Calculations on NH3* → NH2* + H* on Mo(110) precovered with 2.7 N(CH3)2/nm² (surface cell area 1.12 nm²) with harmonic transition-state theory on rev-vdW-DF2 (remark: this method missed its lab check on clean surfaces' barriers) yield a log10 of the forward rate coefficient in s⁻¹ at 200 °C of 7.9, a log10 of the forward rate coefficient in s⁻¹ at 300 °C of 8.7, a log10 of the forward rate coefficient in s⁻¹ at 400 °C of 9.2 and a 300 °C reverse rate constant per site at unit coverages, log10(k/s⁻¹) of -1.1.

Calculations on the reaction CH3OH* + O* → CH3O* + OH* on Ru(10-15) with harmonic transition-state theory on rev-vdW-DF2 (remark: this method missed its lab check on barriers; the barrier may be too low, as DFT didn't follow the whole path) yield a log10 of the forward rate constant in s⁻¹ at 200 °C, per site at unit coverages of 8.5, a log10 of the forward rate constant in s⁻¹ at 300 °C, per site at unit coverages of 9.1, a log10 of the forward rate constant in s⁻¹ at 400 °C, per site at unit coverages of 9.5 and a 300 °C reverse rate constant per site at unit coverages, log10(k/s⁻¹) of 5.2.

Calculations on H2* dissociation to 2 H* on Rh(211) pre-covered with 15.0 H atoms/nm² (surface cell area 1.07 nm²) with harmonic transition-state theory on RPBE//rev-vdW-DF2 (remark: a pose with a barely broken bond is lower; an adsorbed state may be short-lived; only a state on top of the layer, and a chemisorbed one may have been missed; it may split as it lands; getting through the layer probably has a higher barrier) yield a log10 of the forward rate coefficient in s⁻¹ at 200 °C of 8.7, a log10 of the forward rate coefficient in s⁻¹ at 300 °C of 8.9 and a log10 of the forward rate coefficient in s⁻¹ at 400 °C of 9.0.

With harmonic transition-state theory on rev-vdW-DF2, we obtain for O3* → O2* + O* on Ir(211) (remark: this method missed its lab check on barriers; a stray imaginary mode, so a lower structure may lie near; it probably has a faster way to split; no saddle, as the path falls straight to the products) a log10 of the forward rate coefficient in s⁻¹ at 200 °C of 12.1, a log10 of the forward rate coefficient in s⁻¹ at 300 °C of 12.1 and a log10 of the forward rate coefficient in s⁻¹ at 400 °C of 12.1.